Calculated properties

rocksalt (RS) AlN supercell with substitutional doping of 4.17 Ca per 100 cations and 4.17 O per 100 anions, zero pressure, one Al₄₆Ca₂N₄₆O₂ SQS by r2SCAN+rVV10 -> mean Bader charge of Al 2.54 e, mean Bader charge of Ca 1.38 e, mean Bader charge of O -1.75 e, mean Bader charge of N -2.52 e
(Be, Ge)-codoped w-AlN with Be on 8.33% and Ge on 8.33% of cation sites, zero pressure, one Al₄₀Be₄Ge₄N₄₈ SQS by r2SCAN+rVV10 -> mean Bader charge of Al 2.50 e, mean Bader charge of Be 1.73 e, mean Bader charge of Ge 2.07 e, mean Bader charge of N -2.40 e
wurtzite Al₀.₆₇Sc₀.₃₃N doped with Ca on 6.25% of cation sites and charge-compensated by vacancies on 2.08% of the N sites, zero pressure, one Al₂₉Sc₁₆Ca₃N₄₇ SQS by r2SCAN+rVV10 -> mean Bader charge of Al 2.48 e, mean Bader charge of Sc 1.87 e, mean Bader charge of Ca 1.43 e, mean Bader charge of N -2.26 e
layered hexagonal (held flat) Al0.83Sc0.17N with Y on 8.33% of the cation sites, stress-free, one quasi-random Al36Sc8Y4N48 cell by r2SCAN+rVV10 -> mean Bader charge of Al 2.51 e, mean Bader charge of Y 1.94 e, mean Bader charge of Sc 1.88 e, mean Bader charge of N -2.36 e